Relaxed structures from a DFT study of an N vacancy near the interface of Si3N4 on the polar faces of GaN

They can include metastable forms and reference structures, such as a clean host or a free molecule. Learned potentials proposed many of the starting structures, and made any amorphous part.

A periodic cell (Ga75H21N145Si50, charge +2, net moment 1 μB), relaxed in r2SCAN:
291
Lattice="11.4786 0 0 -0.4415 11.4701 0 -0.2932 -0.2245 23.9293" pbc="T T T"
N 10.204 1.202 0.475
N 0.032 6.54 0.619
N 9.188 4.36 0.727
N 7.04 1.924 0.764
N 3.878 2.638 0.818
N 6.121 4.917 0.761
N 10.571 9.58 0.801
N 1.74 0.379 0.858
N 0.791 3.505 0.884
N 3.074 5.725 0.854
N 8.318 7.303 0.917
N 5.279 8.033 0.906
N 2.19 8.807 0.861
N 7.449 10.356 0.875
N 4.359 11.12 0.905
Ga 8.767 2.464 1.289
Ga 9.263 10.917 1.314
Ga 0.444 1.618 1.4
Ga 5.725 3.105 1.421
Ga 4.759 6.226 1.423
Ga 1.805 6.977 1.389
Ga 10.149 7.791 1.379
Ga 0.868 10.13 1.407
Ga 6.617 0.239 1.458
Ga 2.619 4.039 1.472
Ga 10.964 4.807 1.474
Ga 7.838 5.513 1.479
Ga 7.013 8.587 1.515
Ga 3.941 9.286 1.516
Ga 3.381 0.89 1.559
N 8.81 2.47 3.283
N 10.114 7.806 3.323
N 9.232 10.902 3.283
N 6.575 0.159 3.394
N 0.377 1.696 3.358
N 5.674 3.213 3.368
N 2.594 3.961 3.408
N 10.979 4.784 3.375
N 7.88 5.512 3.387
N 4.828 6.278 3.386
N 1.707 7.048 3.363
N 7.021 8.587 3.424
N 3.926 9.333 3.428
N 0.83 10.087 3.374
N 3.489 0.921 3.465
Ga 1.692 0.406 4.024
Ga 10.104 1.198 3.997
Ga 7.033 1.958 3.981
Ga 0.825 3.469 4.013
Ga 9.218 4.234 4.003
Ga 6.111 4.991 4.027
Ga 3.04 5.77 3.992
Ga -0.04 6.564 4.027
Ga 8.354 7.304 4.013
Ga 5.253 8.049 4.048
Ga 2.138 8.824 4.029
Ga 10.542 9.61 3.976
Ga 7.481 10.385 4.011
Ga 3.923 2.711 4.057
Ga 4.378 11.121 4.06
N 7.016 1.962 5.94
N 9.218 4.249 5.946
N 3.03 5.776 5.949
N 8.344 7.317 5.949
N 10.531 9.622 5.931
N 1.696 0.432 5.978
N 10.098 1.199 5.956
N 3.916 2.724 5.993
N 0.819 3.486 5.96
N 6.123 5.003 5.963
N -0.064 6.555 5.965
N 5.243 8.069 5.981
N 2.14 8.848 5.972
N 7.464 10.386 5.955
N 4.363 11.137 5.996
Ga 6.574 0.183 6.601
Ga 3.462 0.941 6.614
Ga 0.383 1.711 6.621
Ga 8.771 2.469 6.594
Ga 5.686 3.221 6.605
Ga 2.583 3.999 6.606
Ga 10.984 4.763 6.593
Ga 7.888 5.531 6.568
Ga 4.793 6.275 6.59
Ga 1.715 7.056 6.582
Ga 10.101 7.85 6.59
Ga 7.015 8.599 6.574
Ga 3.91 9.348 6.594
Ga 0.812 10.122 6.609
Ga 9.222 10.888 6.607
N 8.761 2.485 8.547
N 10.987 4.773 8.545
N 7.88 5.554 8.506
N 4.791 6.274 8.536
N 1.707 7.063 8.52
N 10.097 7.884 8.538
N 7.006 8.614 8.515
N 3.903 9.348 8.533
N 6.556 0.183 8.561
N 3.456 0.956 8.563
N 0.384 1.722 8.587
N 5.673 3.224 8.555
N 2.575 4.002 8.561
N 0.811 10.133 8.574
N 9.212 10.899 8.567
Ga 9.201 4.291 9.133
Ga -0.068 6.586 9.123
Ga 8.331 7.339 9.129
Ga 5.244 8.07 9.11
Ga 1.709 0.44 9.232
Ga 10.089 1.216 9.185
Ga 6.998 1.965 9.191
Ga 3.899 2.737 9.206
Ga 0.828 3.505 9.236
Ga 6.13 5.009 9.153
Ga 3.015 5.788 9.173
Ga 2.138 8.838 9.16
Ga 10.537 9.654 9.244
Ga 7.443 10.383 9.18
Ga 4.326 11.134 9.159
N -0.097 6.63 11.046
N 5.255 8.051 11.043
N 10.066 1.238 11.134
N 9.184 4.34 11.064
N 6.133 4.99 11.111
N 2.999 5.805 11.118
N 8.329 7.369 11.054
N 2.144 8.816 11.108
N 4.285 11.102 11.103
N 1.714 0.441 11.199
N 6.995 1.959 11.168
N 3.891 2.756 11.166
N 0.816 3.527 11.245
N 7.424 10.39 11.158
N 10.536 9.719 11.278
Ga 6.479 0.154 11.717
Ga 8.777 2.561 11.695
Ga 5.663 3.223 11.743
Ga 10.946 4.866 11.654
Ga 7.859 5.619 11.735
Ga 4.79 6.274 11.668
Ga 1.646 7.042 11.739
Ga 6.989 8.586 11.707
Ga 3.928 9.285 11.659
Ga 3.477 0.96 11.84
Ga 0.357 1.704 11.828
Ga 10.065 7.891 11.75
Ga 0.909 10.114 11.835
Ga 9.133 10.985 11.81
Ga 2.599 4.059 11.886
H 3.682 1.099 13.419
H 0.255 1.461 13.377
N 6.148 0.04 13.576
N 9.004 2.94 13.55
N 10.777 5.226 13.6
N 5.003 6.173 13.568
N 6.958 8.329 13.621
N 4.043 8.73 13.648
N 8.055 5.766 13.675
N 1.344 7.162 13.664
N 9.938 7.841 13.671
N 1.566 9.879 13.739
N 2.941 4.342 13.761
N 5.6 3.184 13.878
N 9.065 -0.031 13.963
H -0.019 4.566 14.001
H 4.225 9.678 14.014
H 6.569 3.484 14.053
Si 9.152 4.569 14.099
Si 8.339 7.424 14.196
Si 5.456 7.676 14.194
Si 4.538 4.731 14.306
Si -0.253 6.865 14.269
Si 2.351 8.383 14.277
H 0.475 2.663 14.429
H 9.344 10.886 14.446
Si 5.714 1.414 14.565
Si 8.918 1.701 14.702
Si 6.997 11.175 14.653
Si 1.002 10.708 15.028
N 0.579 3.402 15.13
Si 2.173 3.976 15.225
N 7.337 1.399 15.302
N 1.563 0.844 15.518
N 3.397 2.839 15.809
N 9.23 4.273 15.764
N -0.501 10.491 15.819
N 4.73 0.624 15.902
N 10.179 1.781 15.905
N 5.572 7.753 15.923
N 8.355 7.849 15.93
N 4.67 4.976 16.03
N -0.399 6.828 16.038
N 2.674 8.193 15.983
N 6.639 10.265 16.048
Si 3.083 1.277 16.215
Si 10.667 3.437 16.177
Si -0.066 0.725 16.356
H 9.05 5.038 16.404
N 1.934 5.296 16.391
Si 6.938 8.622 16.553
H 6.66 2.349 16.828
Si 2.521 9.686 16.826
Si 4.616 3.481 16.856
Si 9.752 7.59 16.894
Si 4.216 7.996 16.905
Si 5.258 10.978 16.904
Si 3.415 5.425 17.189
Si 0.51 5.81 17.192
N 4.159 9.716 17.305
N 5.961 2.698 17.502
Si -0.25 10.149 17.507
N -0.379 4.203 17.627
N 2.589 1.391 17.84
H 6.819 6.121 17.937
N 10.145 8.953 17.903
N 11.235 0.284 18.039
N 1.39 9.975 18.013
N 9.426 6.428 18.103
N 3.94 6.744 18.093
H 2.045 0.642 18.233
N 3.601 4.006 18.185
N 6.839 8.849 18.304
N 6.532 0.203 18.373
H 8.97 2.083 18.398
N 0.672 6.797 18.672
Si 5.99 1.753 18.934
Si 2.834 2.676 18.903
Si 7.96 6.066 18.868
N 9.659 2.179 19.146
Si 10.085 3.868 19.076
Si 7.05 10.4 19.085
N 8.42 4.5 19.405
Si 10.637 6.434 19.375
Si 10.367 0.655 19.521
Si 10.03 9.19 19.591
N 8.817 10.636 19.741
N 4.263 1.964 19.789
Si 4.243 6.117 19.792
Si 1.689 10.13 19.762
N 3.726 10.503 19.945
Si 6.412 8.17 19.97
N 1.595 2.967 20.063
N 11.028 4.891 20.09
N 5.442 4.799 20.156
Si 1.577 7.12 20.235
N -0.06 9.951 20.169
N 6.594 2.507 20.34
N 7.527 6.925 20.348
N 9.997 7.677 20.317
N 2.3 8.599 20.264
N 2.107 0.31 20.446
N 2.573 5.71 20.355
N 4.85 7.66 20.367
Si 7.181 4.115 20.488
N 6.591 9.784 20.629
Si 3.786 0.459 20.659
Si 5.019 3.224 20.748
Si 1.22 4.557 20.678
Si 3.858 9.038 20.829
H -0.256 10.5 21
Si 1.166 1.54 21.083
N 11.009 0.949 21.173
Si 8.835 7.333 21.498
Si 8.039 10.199 21.466
H 0.276 8.177 21.745
N 0.657 7.236 21.77
N 8.5 0.327 22.139
N 7.356 4.297 22.222
N 8.628 8.849 22.245
N 4.072 0.766 22.354
N 4.531 3.444 22.357
N 0.803 4.742 22.37
N 9.551 5.957 22.412
H 5.346 5.991 22.538
N 4.022 9.324 22.491
Si 9.877 1.294 22.575
N 1.688 2.193 22.59
N 10.148 3.029 22.575
H 7.678 0.605 22.68
Si -0.177 6.119 22.767
Si 8.966 4.352 22.899
Si 3.424 2.265 23.043
Si 5.751 4.64 22.956
Si 0.415 3.288 23.104
Si 3.904 10.779 23.158
H 10.187 9.321 23.708
H 7.995 7.134 23.832
H 4.904 7.928 23.818
H 1.989 8.567 23.771
H 7.135 10.018 23.793

A periodic cell (Ga75H21N145Si50, charge +1), relaxed in r2SCAN:
291
Lattice="11.4786 0 0 -0.4415 11.4701 0 -0.2932 -0.2245 23.9293" pbc="T T T"
N 10.213 1.201 0.47
N 0.04 6.536 0.606
N 9.196 4.355 0.719
N 7.044 1.92 0.766
N 3.879 2.635 0.816
N 6.124 4.911 0.755
N 10.574 9.577 0.799
N 1.743 0.375 0.862
N 0.799 3.499 0.866
N 3.078 5.723 0.853
N 8.323 7.298 0.911
N 5.284 8.028 0.906
N 2.191 8.803 0.865
N 7.452 10.353 0.869
N 4.361 11.118 0.912
Ga 8.774 2.459 1.28
Ga 9.266 10.917 1.307
Ga 0.448 1.617 1.394
Ga 5.726 3.102 1.415
Ga 4.765 6.222 1.417
Ga 1.809 6.974 1.384
Ga 10.155 7.785 1.369
Ga 0.87 10.126 1.405
Ga 6.616 0.235 1.454
Ga 2.623 4.035 1.464
Ga 10.973 4.801 1.459
Ga 7.842 5.506 1.469
Ga 7.017 8.584 1.509
Ga 3.944 9.283 1.511
Ga 3.386 0.887 1.557
N 8.812 2.468 3.278
N 10.116 7.802 3.316
N 9.233 10.9 3.279
N 6.575 0.156 3.392
N 0.378 1.695 3.354
N 5.675 3.211 3.364
N 2.594 3.958 3.403
N 10.982 4.781 3.364
N 7.882 5.509 3.379
N 4.83 6.275 3.382
N 1.708 7.046 3.359
N 7.023 8.585 3.419
N 3.927 9.33 3.427
N 0.83 10.085 3.373
N 3.489 0.919 3.465
Ga 1.692 0.405 4.021
Ga 10.105 1.196 3.994
Ga 7.034 1.956 3.977
Ga 0.826 3.467 4.009
Ga 9.22 4.232 3.996
Ga 6.112 4.988 4.023
Ga 3.041 5.767 3.988
Ga -0.039 6.56 4.021
Ga 8.355 7.301 4.008
Ga 5.253 8.047 4.045
Ga 2.139 8.822 4.026
Ga 10.542 9.607 3.972
Ga 7.481 10.383 4.009
Ga 3.923 2.71 4.055
Ga 4.378 11.118 4.058
N 7.014 1.96 5.936
N 9.216 4.248 5.939
N 3.028 5.775 5.944
N 8.342 7.316 5.943
N 10.528 9.62 5.926
N 1.693 0.431 5.975
N 10.096 1.197 5.952
N 3.913 2.723 5.991
N 0.817 3.485 5.955
N 6.121 5.002 5.959
N -0.067 6.554 5.959
N 5.241 8.067 5.977
N 2.137 8.847 5.968
N 7.462 10.385 5.952
N 4.36 11.136 5.994
Ga 6.571 0.182 6.602
Ga 3.459 0.94 6.616
Ga 0.381 1.71 6.622
Ga 8.769 2.468 6.592
Ga 5.683 3.22 6.604
Ga 2.581 3.999 6.606
Ga 10.982 4.762 6.591
Ga 7.886 5.53 6.566
Ga 4.791 6.274 6.59
Ga 1.713 7.055 6.581
Ga 10.098 7.85 6.59
Ga 7.012 8.598 6.574
Ga 3.907 9.347 6.594
Ga 0.808 10.121 6.61
Ga 9.22 10.886 6.608
N 8.755 2.485 8.542
N 10.981 4.774 8.54
N 7.873 5.554 8.501
N 4.786 6.275 8.533
N 1.702 7.063 8.515
N 10.091 7.885 8.535
N 7 8.615 8.512
N 3.896 9.348 8.529
N 6.551 0.183 8.56
N 3.449 0.955 8.563
N 0.379 1.722 8.584
N 5.667 3.224 8.551
N 2.571 4.002 8.558
N 0.805 10.133 8.569
N 9.207 10.898 8.563
Ga 9.195 4.291 9.132
Ga -0.074 6.588 9.124
Ga 8.325 7.34 9.131
Ga 5.236 8.072 9.115
Ga 1.701 0.436 9.242
Ga 10.083 1.215 9.188
Ga 6.992 1.966 9.192
Ga 3.893 2.737 9.211
Ga 0.823 3.506 9.237
Ga 6.123 5.009 9.156
Ga 3.008 5.789 9.178
Ga 2.131 8.84 9.167
Ga 7.439 10.383 9.185
Ga 4.319 11.133 9.165
Ga 10.533 9.656 9.256
N -0.107 6.634 11.042
N 5.243 8.053 11.043
N 10.055 1.238 11.13
N 9.176 4.341 11.059
N 6.123 4.991 11.11
N 2.992 5.808 11.119
N 8.317 7.37 11.051
N 2.133 8.819 11.103
N 4.278 11.102 11.104
N 1.7 0.439 11.2
N 6.986 1.961 11.163
N 3.883 2.756 11.166
N 0.809 3.534 11.236
N 7.418 10.39 11.159
N 10.527 9.721 11.277
Ga 6.471 0.155 11.721
Ga 8.77 2.562 11.696
Ga 10.938 4.87 11.656
Ga 7.849 5.62 11.736
Ga 4.781 6.277 11.677
Ga 1.637 7.05 11.745
Ga 6.977 8.587 11.713
Ga 3.911 9.285 11.674
Ga 3.462 0.956 11.846
Ga 0.349 1.708 11.832
Ga 5.653 3.222 11.751
Ga 10.054 7.896 11.753
Ga 9.127 10.987 11.826
Ga 2.591 4.062 11.893
Ga 0.902 10.11 11.887
H 3.663 1.098 13.415
H 0.23 1.509 13.372
N 8.989 2.946 13.547
N 6.158 0.053 13.575
N 10.76 5.233 13.592
N 4.997 6.174 13.572
N 6.942 8.326 13.621
N 4.034 8.732 13.649
N 8.039 5.764 13.671
N 1.33 7.162 13.661
N 9.918 7.841 13.67
N 1.547 9.88 13.729
N 2.937 4.344 13.764
N 5.599 3.188 13.876
N 9.069 -0.033 13.963
H 6.567 3.491 14.049
H -0.036 4.574 14.005
H 4.209 9.677 14.025
Si 9.141 4.573 14.097
Si 8.32 7.423 14.198
Si 5.438 7.68 14.208
Si 4.534 4.733 14.314
Si -0.264 6.871 14.263
Si 2.332 8.389 14.294
H 0.475 2.683 14.438
H 9.36 10.897 14.447
Si 5.724 1.419 14.575
Si 8.922 1.706 14.704
Si 6.999 11.177 14.661
N 0.563 3.443 15.118
Si 1.133 10.69 15.117
Si 2.167 3.981 15.231
N 7.345 1.403 15.306
N 1.538 0.897 15.464
N 3.385 2.845 15.816
N 9.222 4.283 15.763
N -0.475 10.508 15.797
N 4.731 0.649 15.886
N 10.181 1.794 15.898
N 5.547 7.759 15.934
N 8.332 7.839 15.931
N 4.675 4.973 16.035
N -0.408 6.832 16.033
N 2.671 8.147 15.989
N 6.62 10.261 16.044
Si 3.055 1.272 16.187
Si 10.661 3.446 16.173
Si -0.043 0.73 16.305
H 9.04 5.047 16.401
N 1.939 5.295 16.402
Si 6.912 8.62 16.56
H 6.657 2.349 16.837
Si 2.439 9.71 16.761
Si 4.61 3.473 16.857
Si 9.735 7.587 16.885
Si 4.172 8.019 16.907
Si 5.223 10.976 16.893
Si 3.423 5.429 17.196
Si 0.517 5.824 17.184
N 4.1 9.737 17.285
N 5.959 2.701 17.51
Si -0.286 10.157 17.466
N -0.382 4.212 17.624
N 2.608 1.362 17.831
H 6.82 6.117 17.945
N 10.099 8.965 17.883
N 11.218 0.291 18.02
N 1.325 9.929 18.035
N 9.426 6.423 18.098
N 3.947 6.745 18.107
H 2.098 0.588 18.227
N 3.601 4 18.19
N 6.546 0.208 18.345
N 6.816 8.845 18.313
H 8.927 2.099 18.446
N 0.678 6.815 18.669
Si 5.984 1.735 18.931
Si 2.848 2.651 18.889
Si 7.963 6.064 18.872
Si 10.09 3.869 19.07
Si 7.012 10.399 19.097
N 9.652 2.188 19.159
N 8.425 4.501 19.41
Si 10.647 6.433 19.364
Si 10.364 0.656 19.493
Si 9.948 9.183 19.562
N 8.791 10.647 19.725
N 4.263 1.944 19.791
Si 4.249 6.126 19.795
Si 1.471 10.077 19.751
Si 6.404 8.161 19.98
N 4.094 10.543 20.039
N 1.614 2.939 20.061
N -0.435 4.889 20.081
N 5.442 4.793 20.163
Si 1.602 7.16 20.223
N -0.176 9.939 20.221
N 6.593 2.5 20.335
N 9.983 7.666 20.297
N 2.309 8.677 20.261
N 2.156 0.214 20.446
N 2.575 5.729 20.353
N 7.522 6.915 20.357
N 4.841 7.661 20.396
Si 7.178 4.109 20.482
Si 3.855 0.395 20.649
Si 5.016 3.211 20.741
Si 1.234 4.55 20.659
N 6.636 9.748 20.652
Si 3.885 9.084 20.846
Si 1.204 1.487 21.065
H -0.365 10.462 21.069
N 11.03 0.938 21.156
Si 8.841 7.324 21.493
Si 8.066 10.189 21.463
H 0.251 8.175 21.738
N 0.661 7.247 21.753
N 8.524 0.318 22.137
N 7.362 4.289 22.219
N 8.672 8.846 22.25
N 4.061 0.757 22.365
N 4.534 3.434 22.355
N 0.821 4.734 22.357
N 9.564 5.948 22.403
H 5.349 5.984 22.537
N 3.952 9.286 22.54
Si 9.897 1.289 22.557
N 1.694 2.168 22.577
N 10.158 3.023 22.564
H 7.699 0.596 22.674
Si -0.161 6.113 22.748
Si 8.973 4.345 22.888
Si 5.753 4.63 22.945
Si 3.43 2.248 23.038
Si 0.427 3.275 23.081
Si 3.889 10.768 23.161
H 10.183 9.313 23.706
H 8 7.13 23.826
H 4.896 7.929 23.819
H 2.003 8.572 23.776
H 7.135 10.019 23.787

A periodic cell (Ga75H21N145Si50, charge +1), relaxed in r2SCAN:
291
Lattice="11.4786 0 0 -0.4415 11.4701 0 -0.2932 -0.2245 23.9293" pbc="T T T"
N 10.26 1.182 0.463
N 0.081 6.519 0.609
N 9.242 4.342 0.708
N 7.087 1.914 0.764
N 6.165 4.892 0.757
N 10.613 9.567 0.819
N 4.454 11.086 0.761
N 1.781 0.361 0.872
N 3.903 2.651 0.852
N 0.827 3.487 0.868
N 3.111 5.709 0.871
N 8.379 7.281 0.916
N 5.364 7.971 0.949
N 2.191 8.783 0.911
N 7.508 10.332 0.868
Ga 8.813 2.444 1.277
Ga 9.308 10.905 1.319
Ga 6.636 0.21 1.406
Ga 0.498 1.604 1.403
Ga 5.764 3.086 1.422
Ga 4.8 6.194 1.445
Ga 1.848 6.964 1.409
Ga 10.202 7.777 1.382
Ga 3.997 9.28 1.398
Ga 0.906 10.118 1.427
Ga 3.475 0.825 1.483
Ga 2.646 4.027 1.493
Ga 11.009 4.791 1.467
Ga 7.883 5.494 1.467
Ga 7.075 8.568 1.528
N 8.848 2.463 3.28
N 10.15 7.798 3.33
N 9.267 10.896 3.291
N 6.607 0.147 3.367
N 3.534 0.902 3.422
N 0.411 1.692 3.363
N 5.709 3.205 3.37
N 2.619 3.952 3.427
N 11.012 4.779 3.373
N 7.913 5.504 3.381
N 4.857 6.261 3.407
N 1.739 7.034 3.383
N 7.063 8.579 3.435
N 3.964 9.328 3.375
N 0.858 10.082 3.394
Ga 1.739 0.403 4.008
Ga 10.139 1.192 4
Ga 7.064 1.941 3.964
Ga 3.953 2.688 4.04
Ga 0.851 3.462 4.023
Ga 9.249 4.227 4.001
Ga 6.144 4.98 4.032
Ga 3.069 5.759 4.009
Ga -0.008 6.558 4.036
Ga 8.389 7.295 4.018
Ga 5.274 8.052 4.027
Ga 2.187 8.823 4.011
Ga 10.575 9.605 3.986
Ga 7.509 10.383 4.006
Ga 4.411 11.101 4.034
N 7.036 1.96 5.932
N 9.239 4.252 5.948
N 10.552 9.624 5.944
N 1.72 0.436 5.975
N 10.12 1.2 5.962
N 3.934 2.72 5.987
N 0.837 3.488 5.972
N 6.143 5.004 5.971
N 3.048 5.778 5.965
N -0.044 6.559 5.977
N 8.366 7.32 5.957
N 5.259 8.072 5.972
N 2.162 8.851 5.969
N 7.484 10.389 5.956
N 4.381 11.136 5.986
Ga 6.589 0.183 6.597
Ga 3.483 0.939 6.615
Ga 0.406 1.709 6.629
Ga 8.787 2.469 6.591
Ga 5.703 3.219 6.598
Ga 2.605 4 6.61
Ga 11.003 4.769 6.601
Ga 7.907 5.535 6.571
Ga 4.812 6.283 6.594
Ga 1.736 7.065 6.592
Ga 10.122 7.856 6.604
Ga 7.027 8.602 6.571
Ga 3.928 9.35 6.596
Ga 0.837 10.127 6.615
Ga 9.24 10.889 6.614
N 8.763 2.495 8.545
N 7.885 5.57 8.508
N 4.794 6.291 8.544
N 1.717 7.082 8.533
N 7.004 8.625 8.517
N 3.905 9.357 8.54
N 6.558 0.19 8.561
N 3.46 0.965 8.575
N 0.394 1.729 8.601
N 5.678 3.234 8.552
N 2.585 4.016 8.568
N 10.997 4.792 8.554
N 10.108 7.902 8.554
N 0.821 10.148 8.593
N 9.219 10.909 8.575
Ga 9.206 4.302 9.126
Ga -0.055 6.607 9.144
Ga 8.336 7.359 9.131
Ga 5.242 8.086 9.132
Ga 10.09 1.228 9.194
Ga 6.998 1.972 9.193
Ga 3.905 2.751 9.209
Ga 0.835 3.518 9.239
Ga 6.131 5.021 9.152
Ga 3.018 5.805 9.192
Ga 2.144 8.854 9.195
Ga 7.448 10.393 9.186
Ga 4.33 11.139 9.166
Ga 1.715 0.449 9.263
Ga 10.545 9.676 9.276
N 9.178 4.362 11.05
N 10.05 1.265 11.138
N 6.121 5.01 11.105
N 2.991 5.826 11.142
N -0.087 6.664 11.07
N 8.324 7.404 11.054
N 5.235 8.075 11.071
N 2.137 8.84 11.144
N 4.271 11.11 11.113
N 6.977 1.966 11.169
N 3.885 2.778 11.176
N 0.81 3.553 11.239
N 7.417 10.404 11.156
N 1.716 0.464 11.258
N 10.533 9.759 11.313
Ga 10.937 4.892 11.644
Ga 6.472 0.155 11.729
Ga 8.756 2.588 11.69
Ga 7.848 5.645 11.704
Ga 4.784 6.289 11.692
Ga 6.974 8.609 11.722
Ga 3.909 9.298 11.73
Ga 3.495 0.987 11.818
Ga 0.337 1.738 11.841
Ga 5.662 3.246 11.765
Ga 1.654 7.074 11.805
Ga 10.062 7.925 11.764
Ga 2.583 4.08 11.902
Ga 0.915 10.124 11.928
Ga 9.104 11.023 11.858
H 0.176 1.569 13.382
H 3.918 1.204 13.463
N 8.882 3.008 13.541
N 6.058 -0.053 13.562
N 10.742 5.244 13.577
N 8.014 5.813 13.626
N 4.974 6.179 13.594
N 6.921 8.351 13.634
N 1.346 7.185 13.737
N 9.925 7.855 13.687
N 3.996 8.74 13.737
N 5.545 3.193 13.842
N 2.914 4.33 13.782
N 1.519 9.897 13.825
N 8.933 0.06 13.917
H -0.064 4.583 13.994
H 6.516 3.429 14.079
Si 9.094 4.625 14.073
H 4.208 9.69 14.085
Si 8.309 7.443 14.178
Si 5.422 7.684 14.227
Si 4.523 4.718 14.308
Si -0.263 6.867 14.268
H 0.404 2.744 14.419
Si 2.314 8.416 14.449
Si 5.487 1.327 14.484
H 9.27 11.059 14.464
Si 8.75 1.763 14.678
Si 6.906 11.19 14.658
Si 0.72 10.678 15.039
N 0.522 3.46 15.144
Si 2.152 3.953 15.248
N 7.167 1.409 15.259
N 1.434 0.856 15.447
N 10.492 10.777 15.483
N 9.167 4.404 15.747
N 3.348 2.761 15.807
N 4.599 0.5 15.901
N 10.009 1.934 15.898
N 8.325 7.79 15.919
N 4.677 4.894 16.037
N -0.396 6.788 16.031
N 5.571 7.737 15.955
N 6.577 10.249 16.058
Si -0.205 0.875 16.2
Si 2.956 1.198 16.194
Si 10.579 3.543 16.159
N 2.722 8.145 16.156
H 8.958 5.172 16.367
N 1.973 5.261 16.436
Si 6.931 8.606 16.559
N 1.024 9.948 16.565
H 6.596 2.198 16.767
Si 4.599 3.382 16.835
Si 9.726 7.505 16.854
Si 5.163 10.907 16.939
Si 4.239 7.975 16.966
Si -0.575 10.193 17.065
Si 3.466 5.366 17.227
Si 0.55 5.814 17.185
Si 2.36 9.448 17.4
N 5.941 2.589 17.477
N 4.121 9.663 17.535
N 11.091 4.228 17.619
N 10.072 8.943 17.753
N 11.196 0.261 17.89
N 2.533 1.265 17.853
H 6.87 6.064 17.963
H 1.715 0.725 18.11
N 9.465 6.405 18.122
N 4.028 6.67 18.147
N 3.62 3.908 18.188
N 6.863 8.794 18.313
N 6.512 0.127 18.404
H 9.081 2.071 18.382
N 0.736 6.848 18.662
Si 6.015 1.691 18.931
Si 2.865 2.564 18.894
Si 8.01 6.018 18.893
Si 10.143 3.853 19.084
Si 7.073 10.346 19.094
N 9.75 2.157 19.153
N 8.476 4.454 19.423
Si 10.709 6.439 19.369
Si 10.026 9.179 19.435
Si 10.44 0.608 19.458
Si 1.626 10.019 19.622
N 8.873 10.61 19.684
N 4.304 1.874 19.79
Si 4.31 6.073 19.828
Si 6.468 8.113 19.995
N -0.051 9.941 19.964
N 1.652 2.881 20.072
N -0.362 4.889 20.065
N 5.49 4.744 20.156
Si 1.663 7.133 20.245
N 6.628 2.458 20.331
N 10.046 7.708 20.262
N 2.416 8.639 20.299
N 2.271 0.131 20.434
N 2.62 5.689 20.359
N 7.591 6.875 20.368
Si 7.223 4.06 20.49
N 4.913 7.597 20.47
N 6.761 9.677 20.643
Si 5.05 3.17 20.745
Si 1.285 4.506 20.673
Si 3.915 0.421 20.801
H -0.182 10.351 20.888
N 4.359 10.521 20.905
N 11.108 0.856 21.135
Si 1.276 1.412 21.078
Si 3.909 8.882 21.127
Si 8.922 7.317 21.482
Si 8.17 10.145 21.457
N 0.707 7.223 21.748
H 0.325 8.161 21.77
N 8.596 0.28 22.104
N 7.403 4.256 22.218
N 8.763 8.817 22.271
N 4.555 3.432 22.351
N 0.863 4.707 22.361
N 9.626 5.924 22.376
N 4.025 0.805 22.465
N 10.198 2.989 22.535
H 5.41 5.964 22.531
H 7.759 0.553 22.625
Si 9.959 1.248 22.552
N 1.707 2.143 22.584
Si -0.109 6.091 22.76
N 3.757 9 22.81
Si 9.018 4.322 22.879
Si 3.997 10.654 22.922
Si 5.793 4.61 22.951
Si 3.436 2.274 23.085
Si 0.45 3.249 23.083
H 10.228 9.303 23.726
H 8.053 7.128 23.832
H 2.023 8.562 23.822
H 7.211 9.98 23.787
H 4.97 7.838 23.861
